Calculated properties

[DFT-r2SCAN] TlBa2ReO6 (P21/c), (001) surface: energy of adsorption of H2O using the density functional chosen for this attempt = -0.85 eV
[r²SCAN+rVV10] CaYSi2Te6(201) slab (P2_1, no. 4) (remark: perhaps lowered by a distortion): γ_surf = 0.42 J/m^2